## Fe2N [P-1, No. 2]
r2SCAN results
transport spin polarization: -45 %
smallest unscreened plasma frequency for any polarisation direction: 2.00 eV
max. eigenvalue of the ωp tensor: 2.20 eV
resistivity–mean free path product: 22.3 10⁻¹⁶ Ω m²
best-axis ρλ product: 20.9 10⁻¹⁶ Ω m²
resistivity–mean free path product along the least favorable axis: 24.2 10⁻¹⁶ Ω m²

## MgLaNSe [P3m1, No. 156]
r2SCAN, for one domain at 0 K results
absolute c-axis piezoelectric strain coefficient d33: 4.4 pC/N

## TlTeO2F [Cm, No. 8]
r2SCAN+rVV10 results
magnetization M: 0.0 μB/atom

## rutile TiO2 [P42/mnm]
r2SCAN results
high-frequency relative permittivity: 7.00
minimum optical phonon frequency at q = 0: 75 cm⁻¹
highest phonon frequency at Γ with the non-analytical term correction: 811 cm⁻¹
mean infrared-active phonon frequency: 85 cm⁻¹
observed: electronic permittivity = 7 (rutile)